Ca2Rh5AgB2 (P4/mbm) | r²SCAN | permittivity at 633 nm (ε1) 0.13 | permittivity at 633 nm (ε2) 21
tetragonal BaGe2Zn2 (I4/mmm) | r²SCAN | permittivity at 633 nm (ε1) 5.5 | permittivity at 633 nm (ε2) 24
orthorhombic Ca2Rh2Zn (Immm) | r²SCAN | permittivity at 633 nm (ε1) -0.49 | permittivity at 633 nm (ε2) 14
hexagonal AgGa3Ge2Y3 (P-62m) | r²SCAN | permittivity at 633 nm (ε1) 6.0 | permittivity at 633 nm (ε2) 23
monoclinic GeNiP3 (Cc) | r²SCAN | permittivity at 633 nm (ε1) 10 | permittivity at 633 nm (ε2) 16
hexagonal InMg5 (P-62m) | r²SCAN | permittivity at 633 nm (ε1) -34 | permittivity at 633 nm (ε2) 13
rhombohedral Pd3Te4V (R3m) | r2SCAN+rVV10 | permittivity at 633 nm (ε1) 3.4 | permittivity at 633 nm (ε2) 13
hexagonal Ag2InY (P63/mmc) | r²SCAN | permittivity at 633 nm (ε1) 3.5 | permittivity at 633 nm (ε2) 14
AgCoTe2 (R-3m) | r2SCAN+rVV10 | permittivity at 633 nm (ε1) 8.9 | permittivity at 633 nm (ε2) 16
hexagonal C2SnZnZr4 (P-6m2) | r²SCAN | permittivity at 633 nm (ε1) -1.1 | permittivity at 633 nm (ε2) 18
CoNiCuGe (F-43m) | r²SCAN | permittivity at 633 nm (ε1) -4.8 | permittivity at 633 nm (ε2) 15
Cu2MgSbSe4 (I-42m) | r2SCAN+rVV10 | permittivity at 633 nm (ε1) 9.4 | permittivity at 633 nm (ε2) 5.1
tetragonal Ir4Mo5Ni (P4/mmm) | r²SCAN | permittivity at 633 nm (ε1) -3.3 | permittivity at 633 nm (ε2) 36
Sr3Mg4Si4 (Immm) | r²SCAN | permittivity at 633 nm (ε1) 24 | permittivity at 633 nm (ε2) 17
rhombohedral Bi6O12Ta (R-3) | r²SCAN | permittivity at 633 nm (ε1) 4.9 | permittivity at 633 nm (ε2) 0.51
hexagonal CaPPd (P-6m2) | r²SCAN | permittivity at 633 nm (ε1) 3.3 | permittivity at 633 nm (ε2) 8.9
Mg2Ag3Ga4 (C2/m) | r²SCAN | permittivity at 633 nm (ε1) -25 | permittivity at 633 nm (ε2) 21
rhombohedral SSeY2 (R-3m) | r²SCAN | permittivity at 633 nm (ε1) -8.0 | permittivity at 633 nm (ε2) 6.7
monoclinic Cu2La5Pd5 (C2/m) | r²SCAN | permittivity at 633 nm (ε1) -2.5 | permittivity at 633 nm (ε2) 14
tetragonal GaGeIr4Zn2 (P4/mmm) | r²SCAN | permittivity at 633 nm (ε1) 3.1 | permittivity at 633 nm (ε2) 17
Ni6GaGe (P4/mmm) | r²SCAN | permittivity at 633 nm (ε1) -14 | permittivity at 633 nm (ε2) 27
MgHfSn2 (R-3m) | r²SCAN | permittivity at 633 nm (ε1) 7.3 | permittivity at 633 nm (ε2) 34
hexagonal Au3CaGa2 (P63/mmc) | r²SCAN | permittivity at 633 nm (ε1) -11 | permittivity at 633 nm (ε2) 22
Pt2Ga (P63/mmc) | r²SCAN | permittivity at 633 nm (ε1) 1.5 | permittivity at 633 nm (ε2) 24